Ag2GaBSe2S2 in C2, no. 5 by mBEEF -> reciprocal of the direction-averaged inverse hole effective mass 0.838 m0, mixing energy relative to Ag2GaBS4 and Ag2GaBSe4 in the I-4 structure 1.577 meV atom⁻¹
YTi2InC in P4/mmm, no. 123 by PBEsol -> bulk modulus B 124 GPa
K2SeS in P6_3mc, no. 186, under biaxial strain of +4.5% in the (0001) plane by HSE06 -> calculated minimum vertical band gap 2.255 eV
BaCa2Br6 in P-31m by LDA -> calculated band-gap energy 4.52 eV
Lu10CuAu in I4/mmm, no. 139, uniaxially strained by +2.4% along [001], zero transverse strain by PET-OMAD-S (machine-learned potential) (remark: without LO-TO splitting) -> highest phonon wavenumber at q = 0 (without LO–TO splitting) 108 cm⁻¹
Hg8SeTe7 in P-42m, no. 111 by PBEsol -> bulk modulus B 43 GPa
VNb2 in P-3m1, no. 164 by r2SCAN (remark: doubtful) -> ⟨v_F⟩ 3.047 10⁵ m/s
Ga2SeTe2 in R-3m, no. 166 by r2SCAN+rVV10 (remark: doubtful: it relaxed to a cell whose proportions differ from the given one's by over 8%) -> cell volume per atom 25.5 A^3/atom